With hybrid DFT (HSE06), we obtain for AgNb$_{2}$Se$_{4}$ in Cmcm, #63 a computed energy band gap of 0.33 eV.

Calculations on CdSiP2 in Pna21 with hybrid DFT (HSE06) yield a computed energy band gap of 2.33 eV. In the lab, CdSiP2 (chalcopyrite, I-42d) shows a band gap of 2.1 eV (77 K, pseudodirect).